First-principles data

Crystal & Case & Functional & Remark & Segregation energy at the most stable site, relative to a substitutional site in bulk Al3Sc (negative = favorable segregation) [eV] \\
\hline
Ni substituting for Al at the Σ5 (310)[001] symmetric tilt grain boundary in L12 Al3Sc & one solute atom per 1.06 nm² & GGA-PBEsol & not checked against measurements & -1.09 \\